HSEsol run on alpha-quartz SiO2, pair made of an As-on-Si substitution and a Ga-on-Si substitution (AsSi–GaSi), energetically preferred configuration in each charge state (remark: the pair may not be bound; not checked against measurements) finished: charge-state -2 relaxation volume, Fermi level pinned to the valence band edge = 24.7 Å^3, Ω_rel for q = -2 with EF at the conduction-band minimum = -8.6 Å^3, formation energy shift per percent of tensile biaxial (001) strain, q = -2, at EF = EV = -58 meV/%, rate of change of the formation energy with uniaxial-stress tensile strain along [100], q = -2, Fermi energy at the valence band edge, lowest value over orientations = -42 meV/%, maximum strain derivative of the defect formation energy over orientations, uniaxial tension along [100], charge state -2, Fermi level at the VBM = -5 meV/%
ωB97M-V//ωB97X-D3(BJ) run on gaseous Nb(tBu)F4, name: (tert-butyl)tetrafluoroniobium finished: weight of Nb-centered 4d orbitals in the relaxed anion's excess-electron orbital = 76 %, weight of F-centered 2p orbitals in the relaxed anion's excess-electron orbital = 15 %, weight of the relaxed anion's excess-electron orbital outside the span of the occupied free-atom shells = 7 %, root-mean-square radius of the excess electron's orbital at the optimized anion geometry = 1.3 Å
r2SCAN on r2SCAN+rVV10 geometries run on (0001)-oriented wurtzite-phase ZnO, surface-hydroxylated to 5.6 bridging OH groups/nm², C atom (in C5H13InNO; bonded to 2 H, C and In) of the adsorbed product of the step O-InMe(dmp)* + H2O → O-In(OH)(dmp)* + CH4 (earlier: InMe2(dmp) binds at O-H and loses Me as CH4; dmp = 3-dimethylaminopropyl), θ = 0.92 nm⁻² (remark: the slab has an unscreened polarization field; the product may have lower forms) finished: ground-state q_Bader(C) = -0.28 e, q_Bader(C) with the core hole (hole charge included) = -1.15 e, extra electrons in the adsorbate's Bader volumes with the core hole relative to the ground state (overestimate of charge transfer) = 0.24
r2SCAN on HSE06 geometries run on 4H-SiC (space group P63mc), B on Si's site next to Mg on Si's site, 4H polytype, charge -2, spin 1/2, on the quasi-cubic site of Si and the quasi-cubic site of Si, about C1 symmetry, nucleus: Mg with 4 C at 2.07 to 2.20 Å, part of the defect, 2.2 Å from the atom with the most spin (remark: the isotropic part lacks core polarization) finished: isotropic hyperfine constant a(²⁵Mg) = -0.74 MHz, anisotropic ²⁵Mg hyperfine coupling constant b (A∥ = a + 2b) = -3.44 MHz
r2SCAN-D4/SMD//B3LYP-D4 run on Si(SiH3)(OH)2-SiH3 + HO2⁻ reaction in water (Si–Si bond oxidation, silicon cluster model), stepwise oxidation, etchant concentration 1 mol/L, no extra explicit H2O (remark: this method missed its lab check; with so few waters the separated reactants lie too high, so the etchant seems too reactive) finished: Gibbs free energy of the reactant complex relative to the separated reactants at 25 °C = -41.0 kJ mol⁻¹, free energy of TS1 (Si–O formation with H transfer) relative to the isolated reactants at 25 °C = -9.6 kJ mol⁻¹, Gibbs free energy of the intermediate (adduct) relative to the separated reactants at 25 °C = -43.8 kJ mol⁻¹, G(TS2) − G(separated reactants) at 25 °C (TS2: Si–O formation, Si–Si and O–O cleavage) = -58.5 kJ mol⁻¹, Gibbs energy ΔG of the post-reactive complex relative to the reactants at infinite separation (25 °C) = -576.5 kJ mol⁻¹
ωB97M-V/SMD//B3LYP-D4 run on aqueous-phase scission of the gallium–arsenic bond in Ga(OH)2(H2O)-AsH2 (a molecular model for GaAs) by the OH⁻ ion, microsolvated with 1 extra H2O, 1 mol·L⁻¹ etchant, hydrolysis mechanism (remark: this method missed its lab check; includes the metal's uptake of water; the metal may hold too few waters; with so few waters the separated reactants lie too high, so the etchant seems too reactive) finished: G(INT) − G(separated reactants), bond broken, no new non-aqua group on the metal, 25 °C = 6.4 kJ mol⁻¹
DD-r2SCAN run on zinc-blende GaP (space group F-43m), Si on Ga's site next to a vacancy of Ga, in its lowest form at each charge (remark: not checked against measurements) finished: algebraically smallest eigenvalue of Pij, the elastic dipole tensor, in the -1 charge state with EF at the valence-band edge (positive if the crystal expands) = -12.6 eV, intermediate principal double-force moment of the defect (elastic dipole, positive = expansive), charge -1, Fermi level at the top of the valence band = -6.6 eV, P1 in the -1 charge state for EF = Ev (elastic dipole principal values ordered P1 ≥ P2 ≥ P3, positive for dilatation of the crystal) = -5.2 eV
HSE06//r2SCAN+rVV10 run on pristine hexagonal-phase La2O3(0001) slab after HBr adsorption at 5.8 per nm², 1.20 nm² surface cell (remark: a rebuilt layer, which a real surface needn't reach) finished: Ev of the slab's upper half relative to E_vac = -7.67 eV, CBM of the slab's upper half vs. vacuum = -2.95 eV
ωB97M-V//ωB97X-D3(BJ) run on gaseous SbCl2(OiPr), name: dichloro(isopropoxo)antimony (remark: the ion is at best metastable) finished: cation relaxation energy (E_relaxed − E_neutral geometry) = -0.74 eV
PBEsol ΔSCF on HSE06 geometries run on amorphous HfO2/amorphous Al2O3 heterostructure, O atom (bonded to 3 Hf at 2.06 to 2.12 Å; 1.5 Å from the defect's centre; 5.9 Å into the amorphous HfO2 from the other interface) at interstitial H (charge +1; 4.7 Å into the amorphous HfO2 from the interface) in a stack (remark: atoms' shifts narrowly missed their lab check; one small model of the interface) finished: ΔEB(O 1s) referenced to the average line position inside the a-HfO2 layer without the defect = 0.30 eV, initial-state (IS) core-level shift ΔEIS of O 1s, with the mean binding energy inside the defect-free amorphous HfO2 taken as zero = 0.15 eV, screening contribution to the O 1s binding-energy shift with respect to the average inside the a-HfO2 without the defect = 0.15 eV
HSE06 run on wurtzite GaN (space group P63mc), pair made of a Mn-on-Ga substitution and the F interstitial (Mn_Ga–F_i), charge 0, spin 3/2, about Cs symmetry, nucleus: Ga with 4 N at 1.93 to 1.96 Å, 3.19 Å from the atom with the most spin, mean of 2 alike (remark: the isotropic part lacks core polarization) finished: A_iso(⁶⁹Ga) = 21.3 MHz, dipolar hyperfine coupling T(⁶⁹Ga) (A∥ = A_iso + 2T) = 0.56 MHz
HSE06 ΔSCF on r2SCAN geometries run on a-InGaZnO (In:Ga:Zn = 3:1:2), nearest metal to an H on metal at interstitial H (charge -1) (remark: not checked against measurements; a learned potential made the glass; without the cell's charged background, about 0.2 eV higher per unit of positive charge; some sites include a lasting rearrangement of the glass; most sites probably have a lower form) finished: average In 3d binding energy shift for 10 sites occupied by In, with respect to the In average in the defect-free film = -0.10 eV, In 3d CLS (min. of 10 In sites, site BE minus average In BE in the defect-free film) = -0.50 eV, In 3d core-level binding energy shift relative to the In average in the defect-free film (maximum over 10 sites where the atom is In) = 0.16 eV, In 3d core-level binding energy shift relative to the In average in the defect-free film, averaged over the 4 sites bonded to 4 O and 1 H = 0.00 eV, In 3d core-level binding energy shift relative to the In average in the defect-free film, averaged over the 6 sites bonded to 5 O and 1 H = -0.17 eV
RPBE run on interstitial Cu at the Σ3 (111)[1-10] symmetric tilt grain boundary in rock-salt TiN, 1 solute atom per 0.70 nm² (remark: not checked against measurements; the fracture surfaces are metastable) finished: free-surface minus interface segregation energy per solute atom (Rice-Wang, negative = embrittling), with the most stable site on either fracture surface = -7.17 eV
r2SCAN on r2SCAN+rVV10 geometries run on amorphous SrTiO3 network, reaction Ti-O + H2 → Ti-H + H-O of one molecule with one Ti-O bond, lowest located in a site search for this bond type (remark: the same calculation in r2SCAN+rVV10 missed its lab check on reaction energies; a learned potential made the glass; the search is unsure in glasses with a metal; reducing the cations instead may be far more favourable; the attacked bond doesn't fully break) finished: ΔrE relative to the infinitely separated molecule and glass, negative if exoergic = 0.22 eV
HSE06 run on oxygen vacancy near the a-La2O3/a-SiO2 interface, at a depth of 4.4 Å in amorphous SiO2 from interface 1, 2-fold coordinated by Si (remark: one site in one model) finished: total spin moment in charge state 0 = 0.00 Bohr magnetons, minimum Si–Si distance across the vacancy (q = 0) = 2.41 Å
HSE06 run on HfO2 (space group Pca21), pair made of a Ta-on-Hf substitution and the H interstitial (Ta_Hf–H_i), charge -1, spin 1/2, about C1 symmetry, nucleus: O with 3 Hf at 2.05 to 2.14 Å and 1 Ta at 2.73 Å, 2.73 Å from the atom with the most spin (remark: the electron may be partly the host's own) finished: ¹⁷O HFC principal value Aii (lowest in magnitude) = -8.90 MHz, principal component of A(¹⁷O) with the second-largest magnitude = -8.94 MHz, ¹⁷O HFC principal value Aii (greatest in magnitude) = -11.7 MHz, core correction A1c to the ¹⁷O Fermi-contact hyperfine coupling = 0.28 MHz
LDA on r2SCAN+rVV10 geometries run on FE Hf0.5Zr0.5O2(111) (Pca2_1) between (111)-oriented rhodium plates with no voltage across them, 6 cation planes thick, ordered alloy, fcc Rh strained to fit the film, abrupt single-domain model, polarization counted from cubic fluorite, with 1 O removed for each outermost cation at its top interface, polarized away from the top interface (remark: not checked against measurements) finished: out-of-plane electric field E_film (negative if opposed to the polarization P) = 2.7 MV/cm
RPBE on rescaled PBEsol geometries run on WSi2, step along [1-10] on the (110) surface, C11b structure, unreconstructed, one layer high (remark: not checked against measurements; not converged with the slab's thickness or the k-mesh; the unreconstructed terrace may be unstable against steps; not resolved from the numerical error) finished: step-step interaction coefficient A (energy per unit length A/w², terrace width w) = -526 meV Å
r²SCAN run on Sn at the symmetric [1-210] tilt grain boundary with (10-13) boundary plane in hcp Ru, 1 solute atom per 0.67 nm² (remark: only its sign was checked against measurements; the host has moments that may be an artifact) finished: Rice-Wang change in work of separation per solute atom, solute left in its as-cleaved position (negative if embrittling) = -2.00 eV, change in work of separation per unit area (solute left in its as-cleaved position) = -0.48 J m⁻²
r2SCAN on r2SCAN+rVV10 geometries run on amorphous InGaZnO4 with 6.9 OH per nm², N atom (in C3H10NOSn; bonded to 2 C and Sn, and to Ga of the surface) of the adsorbed product of the step O-SnMe(NMe2)2* + H2O → O-SnMe(NMe2)(OH)* + HNMe2 (earlier: SnMe(NMe2)3 binds at O-H and loses NMe2 as HNMe2), coverage 0.86 per nm² (remark: one small patch, and a learned potential made the glass; the surface is metastable, as it has a lower form; the product may have lower forms) finished: ground-state q_Bader(N) = -1.28 e, q_Bader(N) with the core hole (hole charge included) = -1.20 e, extra electrons in the adsorbate's Bader volumes with the core hole relative to the ground state (overestimate of charge transfer) = 0.28
optB88-vdW//rev-vdW-DF2 run on H loss from SiHCl3* to give SiCl3* and H* on the Si-terminated (10-12) facet of TaSi2 already carrying 7.9 Cl adatoms per nm², surface cell area 1.53 nm² (remark: the same calculation in rev-vdW-DF2 missed its lab check on clean surfaces' barriers; the surface itself rearranges; counts from the reactant's rearranged layer; the top may be too high, as its layer is in a higher form than the reactant's; may include a further rebuilding of the surface) finished: Ea,app (from the gas-phase reactant) = 1.09 eV
PBEsol run on β-Si3N4(0001) covered with NH2 (6.0 nm⁻²) and NH (6.0 nm⁻²), band of the antisymmetric N-H stretch of NH2 bonded to Hf and Si (one mode per cell) at the reacting site after the step N-Hf(NH2)(NMe2)2* + NH3 → N-Hf(NH2)2(NMe2)* + HNMe2 (earlier: Hf(NMe2)4 binds at N-H and loses NMe2 as HNMe2, then NH3 replaces the grafted group's NMe2 with NH2, releasing HNMe2), cell area 1.5 nm² (remark: not checked against measurements; another conformer than in r2SCAN+rVV10; the product may have lower forms; rough, from few k-points) finished: IR band intensity per simulation cell (sum over both field directions parallel to the surface) = 26 km/mol
a mean-field microkinetic model on rev-vdW-DF2 (worse than guessing on published processes) run on thermal ALD of NiAl on Al-terminated NiAl(100) from Ni(dmap)2, then Al(C2H5)3, doses: 10 Pa for 2 s then 100 Pa for 10 s, with 5 s purges, dmap: 1-dimethylamino-2-propoxide (remark: this model missed its lab check; growth from the precursor alone may be false; the precursor already loosens a ligand as it lands; the model has no sink for the precursor's carbon, so any that stays limits growth; saturation is unsure, as dense layers rebuild the surface; by-products leave only because the model's crowding weakens their binding; unlimited, CVD-like growth from an endless supply of gas, off the film's composition, with solid Al2O3 favoured; not yet steady) finished: net Al loading per cycle at T = 300 °C = 7000 atoms/nm², net Ni loading per cycle at T = 300 °C = 84000 atoms/nm², net Al loading per cycle at T = 400 °C = 5400 atoms/nm², net Ni loading per cycle at T = 400 °C = 87000 atoms/nm²
HSE06 run on zinc-blende AlAs (space group F-43m), Si on Al's site next to Te on As's site, in its lowest form at each charge (remark: not checked against measurements) finished: formation energy change ΔE_form of the defect in charge state 0 for a -1.5% hydrostatic change in cell volume = 52 meV, formation energy change ΔE_form of the defect in charge state 0 for a +1.5% hydrostatic change in cell volume = -54 meV, formation energy shift for q = 0 under -2% in-plane biaxial strain on (001), energetically preferred orientation = 68 meV, formation energy shift for q = 0 under +2% in-plane biaxial strain on (001), energetically preferred orientation = -80 meV, strain-induced shift in formation energy for the lowest-energy defect orientation, uniaxial stress along [110], -1% strain, q = 0 = 1 meV, strain-induced shift in formation energy for the lowest-energy defect orientation, uniaxial stress along [110], +1% strain, q = 0 = -36 meV